| compound | case | functional | remark | result |
|---|---|---|---|---|
| amorphous Si3N4 with 4.3 NH2 and 4.3 NH per nm² | reaction [C2F3O2]* + HfCl4 → Cl* + [C2F3O2]HfCl3 at a full inhibitor layer of CF3COOH (bound by CF3COOH + NH2* → C2O2F3* + NH3; 3.4 per nm²), 1.16 nm² cell, gas at 10 Pa | transition-state theory on rev-vdW-DF2//r2SCAN+rVV10 | not checked against measurements; its edge-sharing tetrahedra may be unusually reactive; one patch of a glass that a learned potential made; the slab has a lower form; with estimated vibrations | log k (base 10, k in s⁻¹) for the surface reaction from the adsorbed state at 250 °C -4.9 |
| bare Ru(0001) slab | reaction [CH3O3S]* + Hf(NMe2)4 → NMe2* + [CH3O3S]Hf(NMe2)3* (Hf(NMe2)4 = tetrakis(dimethylamido)hafnium) at a full inhibitor layer of methanesulfonic acid (bound by MeSO3H → CH3SO3* + ½ H2; 5.7 per nm²), 1.57 nm² surface unit cell, gas-phase pressure of 10 Pa | transition-state theory on optB88-vdW//r2SCAN+rVV10 | not checked against measurements; a surface atom is drawn up, over an unknown barrier; from a constrained structure, not a true saddle; includes a rearrangement of the surface; with estimated vibrations | log k (base 10, k in s⁻¹) for the surface reaction from the adsorbed state at 250 °C -35.3 |
| amorphous SiO₂ surface bearing 4.1 OH groups per nm² | reaction Mo(CO)6 → Mo(CO)5* + CO at a full inhibitor layer of pivalic acid (bound by tBuCOOH + OH* → C5H9O2* + H2O; 2.8 per nm²), 1.45 nm² surface unit cell, gas-phase pressure of 10 Pa | transition-state theory on optB88-vdW//r2SCAN+rVV10 | not checked against measurements; one patch of a glass that a learned potential made; the slab has a lower form; with estimated vibrations | log k (base 10, k in s⁻¹) for the surface reaction from the adsorbed state at 250 °C -6.8 |
| Cu2O(100) with 5.6 bridging OH per nm² (a model of copper's native oxide) | reaction Si(nPr)(OMe)3 → Si(nPr)(OMe)2* + OMe* (Si(nPr)(OMe)3 = trimethoxy(propyl)silane), 1.43 nm² cell, gas at 10 Pa | transition-state theory on rev-vdW-DF2//r2SCAN+rVV10 | this method missed its lab check on sticking probabilities; a lower path may exist; with estimated vibrations | log k (base 10, k in s⁻¹) for the surface reaction from the adsorbed state at 250 °C -0.5 |
| amorphous Al₂O₃ surface bearing 7.2 OH groups per nm² | reaction O-H* + Mo(NtBu)2(NMe2)2 → O-Mo(NtBu)2(NMe2)* + HNMe2 (Mo(NtBu)2(NMe2)2 = bis(tert-butylimido)bis(dimethylamido)molybdenum) at a full inhibitor layer of butylphosphonic acid (bound by BuPO3H2 + OH* → PC4H10O3* + H2O; 5.4 per nm²), 1.11 nm² surface unit cell, gas-phase pressure of 10 Pa | transition-state theory on rev-vdW-DF2//r2SCAN+rVV10 | not checked against measurements; crowded by its periodic images; from a constrained structure, not a true saddle; one patch of a glass that a learned potential made; the reference layer relaxed to a lower form; the slab has a lower form; with estimated vibrations | log k (base 10, k in s⁻¹) for the surface reaction from the adsorbed state at 250 °C -171.1 |
| hydroxylated monoclinic ZrO₂(-111) with 4.5 bridging OH nm⁻² | reaction Si(nPr)(OMe)3 → Si(nPr)(OMe)2* + OMe* (Si(nPr)(OMe)3 = trimethoxy(propyl)silane), 1.33 nm² surface unit cell, gas-phase pressure of 10 Pa | transition-state theory on HSE06-D3(BJ)//r2SCAN+rVV10 | r2SCAN+rVV10 missed its lab check on sticking probabilities; includes a rearrangement of the surface; with estimated vibrations | log k (base 10, k in s⁻¹) for the surface reaction from the adsorbed state at 250 °C 5.1 |
| bare W(110) slab | reaction HfCp(NMe2)3 → Hf(C5H5)(NMe2)2* + NMe2* (HfCp(NMe2)3 = (cyclopentadienyl)tris(dimethylamido)hafnium) at a full inhibitor layer of pyrrole (bound by pyrrole → C4H4N* + ½ H2; 4.7 per nm²), 1.48 nm² surface unit cell, gas-phase pressure of 10 Pa | transition-state theory on rev-vdW-DF2//r2SCAN+rVV10 | not checked against measurements; a structure isn't fully relaxed; from a constrained structure, not a true saddle; with estimated vibrations | log k (base 10, k in s⁻¹) for the surface reaction from the adsorbed state at 250 °C -42.8 |
| bare TiN(100) surface | reaction EtSH → SEt* + H* (by S-H scission, with the H going to the surface's N; EtSH = ethanethiol), 1.16 nm² surface unit cell, gas-phase pressure of 10 Pa | transition-state theory on rev-vdW-DF2//r2SCAN+rVV10 | this method missed its lab check on sticking probabilities; with estimated vibrations | log k (base 10, k in s⁻¹) for the surface reaction from the adsorbed state at 250 °C 11.2 |
| amorphous WO3 with 4.1 OH per nm² (a model of tungsten's native oxide) | reaction [C2H3O2]* + HfCl4 → Cl* + [C2H3O2]HfCl3 at a full inhibitor layer of acetic acid (bound by AcOH + OH* → C2H3O2* + H2O; 3.4 per nm²), 1.46 nm² cell, gas at 10 Pa | transition-state theory on optB88-vdW//r2SCAN+rVV10 | not checked against measurements; an unconfirmed saddle; one patch of a glass that a learned potential made; with estimated vibrations | log k (base 10, k in s⁻¹) for the surface reaction from the adsorbed state at 250 °C -7.3 |
| amorphous MoO3 with 4.1 OH per nm² (a model of molybdenum's native oxide), carrying the product of O-H* + MoO2Cl2 → O-MoO2Cl* + HCl | reaction MoO2Cl* + H2 → (MoO2Cl·H2)* (with its H-H bond parted), 1.46 nm² surface unit cell, gas-phase pressure of 10 Pa | transition-state theory on HSE06-D3(BJ)//r2SCAN+rVV10 | not checked against measurements; a structure isn't fully relaxed; one patch of a glass that a learned potential made; the path was followed in a higher electronic state; the precursor's own reaction is doubtful; with estimated vibrations | log k (base 10, k in s⁻¹) for the surface reaction from the adsorbed state at 250 °C -7.1 |
| amorphous HfO₂ surface bearing 6.7 OH groups per nm² | reaction [C6H6N]* + MoCl5 → Cl* + [C6H6N]MoCl4 at a full inhibitor layer of aniline (bound by aniline + OH* → C6H6N* + H2O; 4.2 per nm²), less one molecule per cell,, 1.19 nm² surface unit cell, gas-phase pressure of 10 Pa | transition-state theory on rev-vdW-DF2//r2SCAN+rVV10 | not checked against measurements; one patch of a glass that a learned potential made; with estimated vibrations | log k (base 10, k in s⁻¹) for the surface reaction from the adsorbed state at 400 °C 7.9 |
| bare Mo(110) slab | reaction Mo(NtBu)2(NMe2)2 → Mo(NtBu)(NMe2)2* + NtBu* (Mo(NtBu)2(NMe2)2 = bis(tert-butylimido)bis(dimethylamido)molybdenum) at a full inhibitor layer of butanal (bound by butanal → C4H7O* + ½ H2; 5.9 per nm²), less one molecule per cell,, 1.54 nm² surface unit cell, gas-phase pressure of 10 Pa | transition-state theory on rev-vdW-DF2//r2SCAN+rVV10 | not checked against measurements; a structure isn't fully relaxed; a surface atom is drawn up, over an unknown barrier; from a constrained structure, not a true saddle; its electronic state is in doubt; with estimated vibrations | log k (base 10, k in s⁻¹) for the surface reaction from the adsorbed state at 250 °C -55.3 |
| bare Cu(111) slab | reaction [C6H4N3]* + Ru(tmm)(CO)3 → [C6H4N3]Ru(tmm)(CO)2* + CO (Ru(tmm)(CO)3 = tricarbonyl(trimethylenemethane)ruthenium) at a full inhibitor layer of benzotriazole (bound by benzotriazole → C6H4N3* + ½ H2; 4.7 per nm²), 1.48 nm² surface unit cell, gas-phase pressure of 10 Pa | transition-state theory on optB88-vdW//r2SCAN+rVV10 | not checked against measurements; from a constrained structure, not a true saddle; with estimated vibrations | log k (base 10, k in s⁻¹) for the surface reaction from the adsorbed state at 250 °C -25.4 |
| clean (001) surface of C54-type TiSi₂ | reaction Mo(NMe2)4 → Mo(NMe2)3* + NMe2* (Mo(NMe2)4 = tetrakis(dimethylamido)molybdenum), 1.57 nm² surface unit cell, gas-phase pressure of 10 Pa | transition-state theory on optB88-vdW//r2SCAN+rVV10 | r2SCAN+rVV10 missed its lab check on sticking probabilities; its electronic state is in doubt; other bonds change too; the slab has a lower form; with estimated vibrations | log k (base 10, k in s⁻¹) for the surface reaction from the adsorbed state at 250 °C 7.2 |
| amorphous Ta2O5 with 4.7 OH per nm² | reaction O-H* + MoO2Br2 → O-MoOBr2(OH)*, 1.27 nm² cell, gas at 10 Pa | transition-state theory on optB88-vdW//r2SCAN+rVV10 | r2SCAN+rVV10 missed its lab check on sticking probabilities; a higher saddle may lie on the way; includes a surface proton's move; one patch of a glass that a learned potential made; other bonds change too; the slab has a lower form; with estimated vibrations | log k (base 10, k in s⁻¹) for the surface reaction from the adsorbed state at 250 °C 11.6 |